Simulation summary

Compound  Space group  System  Theory  Remark  Hole effective mass (harmonic mean over directions) [m₀]
GaAl3O6  R-3, rhombohedral  uniaxial ε_[11-20] = +2%, ε⊥ = 0  GGA-PBE  doubtful  1.924